Fm-3m Ni(110) on P3121 GeO2(10-11)
functional: r2SCAN+rVV10
shortest film–substrate distance: 1.92 Å
interfacial dipole: -0.776 eV

junction between ZnSe and Si1−xGex (x = 0.875), (110) orientation, at the in-plane lattice constant of GaAs
functional: HSE06+SOC
remark: this method failed a lab check: barrier for electrons
conduction-band offset (Si0.125Ge0.875 minus ZnSe): -0.0625 eV

Ni3FeSe4 (P-43m)
functional: DFT (r2SCAN)
misfit strain for the best symmetry-preserving match to Ge(001): 5.5 %
minimal coincident interface area (MCIA) with Ge(001) at 2% tolerance: 145 Å²
lattice mismatch strain with Ge(001) for the best simple match that retains symmetry: 5.5 %
strain ε at the optimal simple lattice match with Ge(001): 5.5 %

Zr3C2Sb (P6_3/mmc)
functional: DFT (r2SCAN)
shear modulus of elasticity: 85 GPa
elastic modulus: 217 GPa

R-3m SnSb2Te4(0001) on P-3m1 BaMg2Sb2(0001)
functional: r2SCAN+rVV10
work of interfacial separation: 0.419 J/m²
shortest film–substrate distance: 3.02 Å
interfacial dipole: 0.0239 eV

A15 W(110)/cubic TiPtGe(110) junction
functional: r2SCAN+rVV10
shortest film–substrate distance: 2.49 Å
interfacial dipole: 0.561 eV

triclinic Ca2V2O7(101)/monoclinic TaON(100) stack
functional: r2SCAN+rVV10 with HSE06 band edges
valence-band offset (Ca2V2O7 minus TaON): -1.10 eV
conduction-band offset (Ca2V2O7 minus TaON): 0.335 eV

orthorhombic Ag3Sn(100)/orthorhombic BiTi8O7(010) junction
functional: r2SCAN+rVV10
work of interfacial separation: 1.43 J/m²
shortest film–substrate distance: 2.93 Å
work function difference (Ag3Sn minus BiTi8O7): 1.46 eV

cubic GaSb(110)/cubic K2Se(110) junction
functional: r2SCAN+rVV10
work of interfacial separation: 0.484 J/m²
shortest film–substrate distance: 2.50 Å
interfacial dipole: 2.15 eV

Zr2IrZn (P2_1/m)
functional: DFT (r2SCAN)
density ρ: 9.75 g/cm³
energy relative to the most stable decomposition products: -15 meV atom⁻¹
cohesive energy per atom: 5.69 eV per atom
total DOS at the Fermi energy: 0.44 per eV per atom

tetragonal BiOCl(001)/cubic Si(100) stack
functional: r2SCAN+rVV10 with HSE06 band edges
valence-band offset (BiOCl minus Si): -3.50 eV
conduction-band offset (BiOCl minus Si): -1.25 eV

Fm-3m Ca(100) on R-3m CaGa2As2(10-14)
functional: r2SCAN+rVV10
shortest film–substrate distance: 2.95 Å
interfacial dipole: -0.580 eV

I4/mcm Mo5Si3(110) on Fm-3m BaS(100)
functional: r2SCAN+rVV10 with HSE06 band edges
remark: this method failed a lab check: a barrier's change between two metals on one substrate
Schottky barrier height for electrons: 0.259 eV
Schottky barrier height for holes: 2.81 eV

body-centered cubic Mo(110)/monoclinic Bi2Se3O10(100)
functional: r2SCAN+rVV10 with HSE06 band edges
remark: this method failed a lab check: a barrier's change between two metals on one substrate
Schottky barrier height for electrons: 1.40 eV
Schottky barrier height for holes: 3.29 eV

Ge/ZnS0.5Se0.25Te0.25 on Ge(110)
functional: HSE06+SOC
valence-band offset (Ge minus ZnS0.5Se0.25Te0.25): 1.33 eV
computed E_g(Ge): 0.716 eV
computed E_g(ZnS0.5Se0.25Te0.25): 2.17 eV

pyrochlore Lu2Sn2O7(110)/rhombohedral GeTe(11-20) junction, fit 2
functional: r2SCAN+rVV10
work of interfacial separation: 0.601 J/m²
shortest film–substrate distance: 1.81 Å
interfacial dipole: -0.429 eV

Pt3Mg in contact with a-HfO2
functional: r2SCAN with HSE06 band edges
remark: a learned potential made the glass; doubtful
Schottky barrier height for holes: 3.33 eV

tetragonal Ba2TiSi2O8(100)/orthorhombic ScAlO3(110) junction
functional: r2SCAN+rVV10
work of interfacial separation: 2.05 J/m²
shortest film–substrate distance: 1.89 Å
interfacial dipole: -0.330 eV

tetragonal LaOF(101)/cubic GaAs(111)B stack, fit 2
functional: r2SCAN+rVV10 with HSE06 band edges
valence-band offset (LaOF minus GaAs): -3.21 eV
conduction-band offset (LaOF minus GaAs): 1.88 eV

Cu(111)–corundum-structured In2O3(01−12) interface
functional: r2SCAN+rVV10
remark: this method failed a lab check: a work of adhesion's change between two substrates
work of separation (WoS): 1.67 J/m²
adhesion work (no more than twice the surface energy of the metal): 1.67 J/m²
contact angle: 95.7 degrees

cubic SrTiO3(100)/tetragonal ZnSnP2(110) junction, fit 4
functional: r2SCAN+rVV10
work of interfacial separation: 0.785 J/m²
shortest film–substrate distance: 1.99 Å
interfacial dipole: -2.17 eV

monoclinic SrNb2O6(011)/monoclinic Ba2Bi2O5(100) stack
functional: r2SCAN+rVV10 with HSE06 band edges
valence-band offset (SrNb2O6 minus Ba2Bi2O5): -1.18 eV
conduction-band offset (SrNb2O6 minus Ba2Bi2O5): 0.603 eV

InOCl/Cu2WS4 heterobilayer
functional: r2SCAN+rVV10
adhesion energy: 8.91 meV Å⁻²
van der Waals gap: 3.29 Å
interfacial dipole: -0.0216 eV

LiPd2Pt (Cmmm)
functional: DFT (r2SCAN)
work of adhesion on sapphire(0001) (r2SCAN): 1.27 J/m²
r2SCAN ratio of work of adhesion on sapphire(0001) to work of cohesion: 0.41

ZrS3/SnSe2 heterobilayer
functional: HSE06 with r2SCAN's spin-orbit shift
computed E_g(SnSe2): 1.45 eV
computed E_g(ZrS3): 2.01 eV

anti-K2NiF4-type Ca4P2O(001)/monoclinic TaON(11-1) junction
functional: r2SCAN+rVV10
work of interfacial separation: 0.982 J/m²
shortest film–substrate distance: 2.31 Å
interfacial dipole: -0.966 eV

tetragonal Zn3P2(001)/cubic CaS(100) junction
functional: r2SCAN+rVV10
work of interfacial separation: 0.636 J/m²
shortest film–substrate distance: 2.38 Å
interfacial dipole: 2.18 eV

PtTe2/MoTeSe heterobilayer
functional: r2SCAN+rVV10 with HSE06 band edges
remark: this method failed a lab check: barrier for holes
valence-band offset (MoTeSe minus PtTe2): -1.12 eV

hexagonal MoS2(0001)/cubic RbI(100) junction
functional: r2SCAN+rVV10
work of interfacial separation: 0.228 J/m²
shortest film–substrate distance: 3.58 Å
interfacial dipole: 0.168 eV

Sr3Co in contact with a-HfSiO4
functional: r2SCAN with HSE06 band edges
remark: a learned potential made the glass; doubtful
Schottky barrier height for holes: 5.22 eV

Fm-3m NbN(100) on I4/mmm K2UO4(001)
functional: r2SCAN+rVV10
remark: this method failed a lab check: work of separation
work of interfacial separation: 0.787 J/m²

hexagonal Mg(0001)/tetragonal MgF2(101)
functional: r2SCAN+rVV10 with HSE06 band edges
remark: this method failed a lab check: a barrier's change between two metals on one substrate
Schottky barrier height for electrons: 1.92 eV
Schottky barrier height for holes: 7.71 eV